Computed values

* gaseous GaMe2(iPr-amd), name: (N,N'-diisopropylacetamidinato)dimethylgallium: B2GP-PLYP-D3(BJ)//ωB97X-D3(BJ) (remark: not checked against measurements; the ion is at best metastable; a dipole-bound anion wouldn't show in this basis) EA_ad -0.89 eV
* gaseous Sb(NEtMe)(OH), name: (ethylmethylamido)(hydroxo)antimony: ωB97M-V//ωB97X-D3(BJ) (remark: not checked against measurements) EA_ad 1.14 eV